DFT results

The neutral palladium vacancy (6-fold site) in In2Pd7Sr3 (space group C2/m) (36 atoms/cell) was studied in DFT-r2SCAN, where its mean outward NN displacement Δr around the defect equals -0.001 Å and its largest displacement magnitude among host-lattice atoms equals 0.026 Å. Molybdenum substituting for nickel in nickel aluminate spinel (sublattice concentration 1/4) was studied in rev-vdW-DF2, where its density of states within about 0.4 eV of the Fermi energy equals 0.507 states/eV per atom, its spin polarisation near the Fermi level equals -61.59 %, its total spin moment per cell equals 4.319 μB and its maximum site-projected spin moment equals 1.286 μB.